When the Pb$_3$Mg$_2$S$_3$Se$_2$ (11$\bar{2}$0) surface in #166 (t$_{film}$ = 6.0 Å) is calculated with PET-MAD-S 1.6 (machine-learned potential), the surface formation energy is 0.60 J m⁻².
When the (11-20) surface of ScPo in P63/mmc (4.0 Å film) is calculated with r²SCAN+D3(BJ), the surface formation energy is 0.58 J m⁻².